Relaxed structures from a DFT study of interstitial O near the interface of amorphous HfO2 on amorphous InGa3Zn2O8

They can include metastable forms and reference structures, such as a clean host or a free molecule. Learned potentials proposed many of the starting structures, and made any amorphous part.

A periodic cell (Ga60Hf80In20O321Zn40, charge -2), relaxed in HSE06:
521
Lattice="11 11 0 -11 11 0 0 0 25.96" pbc="T T T"
O -4.717 8.386 0.044
Ga 0.884 15.825 0.145
Ga 0.914 4.866 0.156
O 0.65 1.336 0.381
O 0.678 12.333 0.385
Ga -9.192 9.336 0.558
Ga 1.83 9.375 0.562
O 4.529 5.753 0.727
O -6.717 10.985 0.676
O 4.333 10.991 0.669
O 4.532 16.745 0.769
O 0.512 19.055 0.841
O -0.697 5.867 0.937
O 0.497 8.123 0.859
O -7.553 8.452 0.921
O 3.46 8.461 0.902
O -0.716 16.813 0.921
Zn -6.223 12.888 0.983
Zn 4.795 12.891 1.008
In -1.213 2.449 1.117
In -1.212 13.432 1.098
O -3.269 9.965 1.313
O 7.728 9.956 1.28
O 1.836 16.488 1.645
O 1.846 5.519 1.657
O -3.803 5.853 1.734
Zn 7.32 11.84 1.686
Zn -3.686 11.853 1.69
O -3.799 16.834 1.671
Zn -3.917 7.967 1.808
Zn 7.091 7.955 1.758
In -1.196 9.794 1.83
In 9.793 9.8 1.814
O -9.946 10.357 1.944
O 1.077 10.378 1.962
Ga -6.504 9.766 2.1
Ga 4.523 9.776 2.093
Ga -9.582 12.277 2.126
Ga 1.428 12.285 2.143
O -4.772 13.615 2.139
Zn -5.289 15.577 2.054
Zn 5.712 15.577 2.087
O -7.835 13.022 2.186
O 3.174 13.024 2.196
O 6.243 13.624 2.155
Ga 0.524 17.748 2.247
Ga 0.524 6.774 2.258
O -1.98 18.766 2.338
O 0.612 3.013 2.405
In 3.483 6.769 2.435
O -1.982 7.776 2.372
O 0.605 14.014 2.392
O -1.619 11.849 2.467
O 9.36 11.853 2.479
O -2.077 14.717 2.544
Ga -2.097 16.607 2.515
In 3.472 17.754 2.46
O -2.063 3.737 2.57
Ga -2.092 5.627 2.554
Zn 2.625 3.839 2.698
Zn 2.628 14.841 2.701
O -5.784 8.074 2.878
O 5.232 8.076 2.856
O -5.226 11.045 2.972
O 5.793 11.053 2.977
O 1.74 7.849 3.135
O 1.725 18.831 3.14
O 4.232 4.919 3.362
O 4.227 15.905 3.389
O -0.388 5.795 3.544
O -7.658 10.158 3.486
O 3.368 10.16 3.483
O -0.402 16.783 3.531
Zn -3.438 13.873 3.612
Zn 7.574 13.874 3.626
Ga -9.492 9.64 3.726
Ga 1.533 9.653 3.733
Zn -6.948 12.002 3.707
Zn 4.061 12.004 3.723
Ga 0.154 4.062 3.884
Ga 0.154 15.057 3.878
O -0.7 9.636 3.973
O -0.71 20.627 3.961
O -9.832 11.737 4.078
O 1.183 11.752 4.091
O -2.79 6.046 4.328
O -2.814 17.042 4.278
In -1.951 7.965 4.508
Ga -4.256 10.644 4.455
Ga 6.749 10.649 4.468
In -0.91 11.78 4.5
In 10.081 11.777 4.503
In -1.961 18.952 4.48
O 1.892 4.285 4.553
O 1.884 15.275 4.56
Ga -5.566 7.877 4.728
Ga 5.431 7.888 4.712
O -3.911 8.881 4.683
O 7.089 8.884 4.683
O 3.473 6.914 4.886
O -2.984 11.964 4.92
O 8.016 11.964 4.945
O 3.462 17.898 4.893
O -0.759 2.954 5.029
O -0.757 13.955 5.028
Ga 3.449 5.071 5.147
O -4.4 14.574 5.077
O 6.61 14.567 5.097
Ga 3.442 16.057 5.167
O -7.325 12.96 5.274
O 3.678 12.966 5.286
Ga -3.789 16.2 5.538
Ga -3.784 5.193 5.564
O 1.609 9.294 5.582
O 1.589 20.284 5.579
O -5.11 6.432 5.721
O 5.898 6.448 5.709
O -5.149 11.232 5.951
O 5.845 11.234 5.96
In -9.105 12.243 6.011
In 1.897 12.259 6.03
Ga 2.756 8.026 6.141
Ga 2.749 19.025 6.133
Zn -5.951 13.927 6.154
Zn 5.055 13.927 6.169
O -6.437 8.687 6.341
O 4.565 8.699 6.343
O -1.295 18.9 6.441
O -1.265 7.898 6.454
O -0.223 0.313 6.554
O -0.208 11.322 6.551
Zn 0.021 9.313 6.702
Ga -3.582 12.112 6.74
Zn 0 20.308 6.696
Ga -0.576 3.403 6.797
O 4.059 4.55 6.821
Ga 7.404 12.109 6.762
Ga -0.569 14.408 6.795
O 4.051 15.54 6.844
Ga -6.268 10.378 7.102
Ga 4.725 10.386 7.116
O 1.031 2.634 7.287
O -0.482 5.145 7.282
O -3.08 5.187 7.292
O 1.032 13.647 7.314
O -3.076 16.205 7.261
O -0.482 16.152 7.283
Zn -5.352 7.21 7.432
Zn 5.641 7.225 7.414
O -7.99 10.987 7.368
O 3.007 11.002 7.39
O -4.706 13.331 7.548
O -1.944 13.337 7.54
O -1.947 2.336 7.557
Ga -1.917 6.632 7.624
O 6.277 13.322 7.577
Ga -1.914 17.635 7.622
O 2.02 7.444 7.715
O -2.727 10.757 7.739
O 2.03 18.433 7.71
O 8.261 10.757 7.763
O -3.605 7.665 8.184
O 7.367 7.666 8.232
Ga 9.859 11.65 8.17
Ga -1.134 11.651 8.163
Zn 0.888 5.907 8.285
Zn 0.893 16.905 8.284
O -5.237 10.414 8.599
O 5.746 10.433 8.619
In -3.353 3.603 8.684
O 0.396 9.8 8.662
In -3.338 14.624 8.658
O 0.399 20.787 8.657
Ga 4.171 4.691 8.765
Ga -3.581 9.415 8.833
Ga 4.161 15.675 8.787
O -6.48 6.664 8.905
O 4.505 6.677 8.879
Ga 7.4 9.431 8.868
Ga -8.814 10.336 8.893
Ga 2.18 10.352 8.913
Zn 1.762 2.667 8.993
Zn 1.732 13.681 9.037
O -7.252 13.897 9.136
O -0.839 6.894 9.207
Zn -5.568 12.571 9.168
Zn 5.393 12.564 9.21
O 3.728 13.894 9.183
O -0.838 17.907 9.206
Ga 2.81 7.403 9.467
O -5.019 15.664 9.536
Ga 2.82 18.401 9.455
O 2.339 5.48 9.591
O -7.562 9.187 9.599
O 3.424 9.192 9.618
O 5.97 15.634 9.578
O 2.344 16.471 9.588
O -9.069 11.794 9.93
Ga -0.31 8.7 10.015
O 1.909 11.802 9.959
O -1.152 11.979 9.977
O 9.844 11.983 9.99
Ga -0.303 19.696 10.018
O -2.093 9.304 10.095
O 8.9 9.308 10.115
O 7.13 13.042 10.077
O -3.856 13.083 10.059
In 6.254 6.66 10.206
In -4.758 6.626 10.255
O -2.176 15.188 10.419
O -2.203 4.161 10.456
O -4.625 8.812 10.455
O 6.355 8.852 10.5
O 1.295 7.843 10.609
O 1.323 18.818 10.603
O 1.06 3.163 10.696
Ga -1.502 5.873 10.67
Ga -6.15 9.914 10.683
Ga 4.806 9.92 10.735
O -6.218 11.735 10.748
O 1.051 14.195 10.749
Ga -1.5 16.889 10.677
O 4.733 11.742 10.807
Ga 8.27 11.934 11.008
Ga -2.715 11.986 10.999
Zn 0.449 0.468 11.069
Zn 0.426 11.469 11.092
O -2.91 6.859 11.157
In -7.732 13.015 11.213
O -2.916 17.874 11.162
In 3.207 13.032 11.275
Ga 1.777 4.786 11.4
Ga 1.759 15.844 11.406
Zn -3.814 14.511 11.523
Zn 7.132 14.451 11.564
O 3.488 4.042 11.676
O -0.073 5.348 11.661
Ga -3.093 8.819 11.655
Ga 7.902 8.798 11.685
O -0.079 16.406 11.697
O 0.018 9.599 11.849
O 3.43 15.051 11.754
O 0.067 20.591 11.787
O -5.963 6.665 11.943
O 4.986 6.732 11.856
In -0.809 3.179 12.008
O -3.356 10.697 12.132
In -0.8 14.221 12.11
O 7.677 10.66 12.181
O -6.43 9.476 12.423
Ga 4.637 5.116 12.537
Ga 1.054 8.042 12.511
O 4.461 9.472 12.466
O -2.723 13.141 12.489
O 8.25 13.087 12.502
Ga 1.129 19.051 12.507
Ga 4.621 16.064 12.632
O -0.145 1.303 12.691
O -0.159 12.293 12.707
O 2.062 6.347 12.819
O 2.058 17.325 12.843
O -8.31 11.954 12.882
O -4.823 15.201 12.906
O 2.601 12.024 12.961
O 6.071 15.003 12.983
O 1.202 3.716 13.243
Zn -5.342 8.094 13.218
Zn 5.621 8.106 13.193
O -3.431 8.254 13.348
O 1.05 14.719 13.345
O -0.48 7.373 13.408
O 7.54 8.224 13.384
Zn 10.324 10.398 13.375
Zn -0.727 10.498 13.414
O -0.429 18.475 13.475
Zn -7.604 10.266 13.635
Zn 3.264 10.299 13.635
O -1.405 4.238 13.758
O -1.512 15.431 13.765
Hf 0.196 5.49 13.855
Hf 0.21 16.57 13.913
Hf -3.76 11.784 14.031
O 2.131 19.666 14.012
Hf 1.386 1.906 14.06
O 1.991 8.661 14.073
Hf 7.38 11.779 14.085
Hf 1.301 12.919 14.214
O 4.275 5.25 14.388
O -5.498 12.968 14.408
Zn -2.145 7.389 14.508
O 4.307 16.279 14.478
Zn -2.099 18.495 14.552
Hf 3.102 6.955 14.7
O 8.909 10.629 14.668
O -2.196 10.654 14.659
O 5.611 12.897 14.84
Hf 3.162 18.005 14.765
O -10.465 10.892 14.862
Hf -5.277 14.947 14.944
O 4.876 7.899 14.969
O -6.09 8.028 15.003
O 0.456 11.001 15.07
Hf 5.722 14.931 15.081
O 1.653 5.647 15.319
O 6.176 10.482 15.265
O -4.936 10.658 15.311
O 8.354 13.039 15.332
O -0.403 13.396 15.32
O -2.927 13.089 15.384
O 1.644 16.765 15.378
O -0.001 2.445 15.487
O 3.105 10.675 15.536
O -3.667 4.921 15.577
O -0.909 5.834 15.624
O -7.698 10.641 15.562
O -8.292 13.295 15.566
O 2.545 13.61 15.595
O -3.776 15.957 15.716
O -0.864 16.873 15.733
Hf -1.778 3.904 15.831
Hf -1.78 14.952 15.764
Hf -1.312 11.821 16.071
Hf 9.949 11.776 16.058
Hf -6.44 12.164 16.073
O -3.066 7.827 16.163
Hf 1.39 9.553 16.243
Hf -9.4 9.748 16.291
Hf 4.741 11.615 16.268
O -3.005 18.747 16.258
Hf 6.172 8.724 16.412
Hf -4.803 8.878 16.449
O 2.603 7.697 16.584
O 2.645 18.73 16.626
O -0.042 8.023 16.668
O -5.94 14.303 16.707
O -0.001 19.248 16.82
Hf 0.7 6.115 17.03
O -0.017 4.103 17.119
O 5.401 14.928 17.064
O 0.148 14.957 17.116
Hf 0.749 17.327 17.113
Hf 1.539 2.668 17.224
O -10.192 11.583 17.227
O -0.615 10.345 17.385
Hf 2.007 14.119 17.389
O -5.523 7.134 17.466
O 4.762 9.77 17.517
O 5.468 7.162 17.559
O 9.595 10.431 17.556
O -2.509 4.337 17.704
Hf -1.814 8.464 17.706
O -5.188 12.062 17.654
O 6.116 12.134 17.682
O -2.411 15.281 17.679
Hf -3.976 16.684 17.731
O -1.441 1.993 17.777
Hf -4.118 5.627 17.75
O -3.31 9.852 17.768
O -1.51 12.731 17.903
O 3.638 12.807 17.887
Hf -1.888 19.496 17.864
O -8.46 9.886 18.018
O 2.157 9.99 17.983
O -7.699 12.781 18.026
O 2.32 16.005 18.046
O 2.101 4.722 18.099
O -5.814 9.535 18.143
O 7.276 9.452 18.088
Hf -7.28 8.078 18.449
Hf 3.648 8.114 18.37
O 1.147 12.68 18.531
O -2.748 6.912 18.695
Hf -5.8 13.753 18.744
Hf 5.393 13.808 18.801
O -2.739 17.791 18.792
O -0.252 5.846 18.906
Hf -0.877 14.56 18.876
O -0.192 16.718 18.911
Hf -0.927 3.738 18.96
O 1.689 7.55 19.036
O 0.77 2.19 19.127
Hf 10.241 11.611 19.087
O -4.972 15.651 19.062
O 1.677 18.521 19.067
Hf -4.526 10.893 19.225
Hf -0.854 11.294 19.214
Hf 6.625 10.985 19.325
Hf 2.783 11.459 19.318
Hf -8.208 11.353 19.442
O 6.101 15.787 19.387
O -0.838 8.594 19.52
O 3.848 6.443 19.627
O -0.847 19.333 19.616
O 3.881 17.483 19.741
O -4.09 13.077 19.752
O 7.031 13.108 19.828
Hf 1.775 5.646 19.885
O 3.467 9.429 20.05
O 4.766 11.911 20.003
Hf 1.828 16.635 19.965
O -10.166 10.715 20.059
O -2.591 10.79 20.137
O 8.542 10.812 20.119
O -6.322 11.907 20.059
O -7.628 9.407 20.211
O 0.858 10.814 20.248
O 0.86 14.814 20.239
O -2.195 4.615 20.27
O -2.07 15.421 20.279
O -1.005 12.976 20.401
O -6.74 14.43 20.448
O 4.272 14.41 20.413
O -1.271 2.154 20.532
Hf -1.521 6.521 20.466
Hf 0.981 8.79 20.526
Hf -1.487 17.41 20.471
O 0.556 4.168 20.6
Hf 0.953 19.748 20.58
O -4.799 9.753 20.979
O 6.279 9.774 20.974
Hf 4.699 5.34 21.125
O 2.498 12.554 21.109
Hf 4.826 16.298 21.146
O -8.61 12.582 21.181
Hf -3.421 14.224 21.245
O 0.4 6.898 21.302
Hf 7.755 14.211 21.321
O 0.437 17.71 21.327
Hf 0.571 2.357 21.435
O -2.897 7.693 21.363
O -2.838 18.664 21.359
Hf 0.669 13.189 21.458
O 2.683 5.627 21.73
Hf -2.872 9.639 21.831
Hf 8.245 9.617 21.792
O -4.367 15.927 21.809
O 2.718 16.549 21.778
Hf -6.55 9.016 21.917
Hf 4.482 9.061 21.852
O -4.295 4.884 21.987
O -5.648 7.146 22.045
O 5.33 7.178 21.984
O -0.709 9.485 21.957
Hf -6.774 13.001 22.017
Hf 4.326 12.99 21.985
O -0.597 20.444 21.969
O 2.36 8.469 22.11
O 2.319 19.395 22.176
O -1.827 5.71 22.521
O 4.334 10.963 22.541
O -4.761 13.148 22.522
O 6.324 13.13 22.522
O -1.886 16.655 22.51
O -6.72 10.949 22.566
O -2.294 13.74 22.876
O 4.317 14.934 22.892
O -6.758 14.97 22.893
Hf -3.757 17.681 22.921
O -2.235 2.773 23.022
Hf -3.738 6.654 22.962
Hf 1.678 6.813 23.051
O 0.528 14.39 23.066
Hf 1.682 17.729 23.088
O 0.469 0.933 23.206
O 0.513 3.443 23.157
O 0.5 11.894 23.215
O 7.18 8.727 23.428
O -3.832 8.719 23.489
O 8.764 10.697 23.501
O -2.317 10.755 23.519
Hf -0.318 10.157 23.751
Hf -1.269 15.255 23.776
Hf -0.229 21.145 23.781
Hf -1.265 4.353 23.87
O 0.401 8.241 23.995
O 4.305 8.918 24.011
O 3.232 12.697 24.021
O 0.397 19.176 24.007
O -6.722 8.904 24.06
O -7.797 12.7 24.055
O 5.808 5.953 24.442
O 3.126 6.359 24.398
Hf -3.871 13.205 24.404
Hf 7.157 13.236 24.443
O 3.134 17.324 24.442
O 0.352 5.813 24.5
O -5.186 5.949 24.496
O 0.311 16.747 24.479
Hf 1.291 2.172 24.643
Hf -7.054 10.849 24.577
Hf 3.995 10.854 24.565
O -4.893 11.311 24.737
O 6.157 11.309 24.722
Hf 1.331 13.136 24.652
O -2.57 17.759 24.739
Hf 4.164 4.48 24.764
O -2.53 6.704 24.767
Hf 4.179 15.462 24.756
O -2.94 14.972 24.945
O -2.935 3.997 25.037
O -9.082 10.284 24.963
O 1.989 10.327 24.983
Hf -3.49 9.916 25.145
Hf 7.545 9.899 25.101
Hf 4.649 7.448 25.349
Hf -6.352 7.431 25.388
Hf -0.772 7.365 25.388
O -5.546 14.017 25.405
O 5.455 14.012 25.429
O 2.354 14.805 25.44
Hf -0.79 18.328 25.378
O 2.363 3.822 25.466
O -1.379 9.421 25.51
O -0.297 14.457 25.494
O -1.338 20.415 25.526
O -0.285 3.516 25.556
Zn -3.737 5.531 25.825
Zn -3.726 16.513 25.759
O -2.753 12.36 25.91
O 8.27 12.369 25.922
O 6.293 8.383 25.957
